DFT results

Compound & System & Functional & Remark & Result \\
\hline
bare Ru(0001) surface & band of the rock of NH2 bonded to two Ru (one mode per cell) at the reacting site after the step NH3 → NH2* + H* (NH3 dissociates at a bond to H), lateral cell size 1.0 nm² & r2SCAN+rVV10 & such values missed their lab check in r2SCAN+rVV10; the product may have lower forms & harmonic wavenumber 655 cm-1; harmonic wavenumber with D in place of H 484 cm-1 \\
single Cu adatom on chlorinated monoclinic HfO2(-111), with 2.3 terminal Cl and 6.9 bridging Cl per nm² & reacted surface configurations included & r2SCAN+rVV10 & this method missed its lab check; it reacts with the surface, and a lower structure may well be missing & binding energy against the free atom (positive if bound) 2.04 eV \\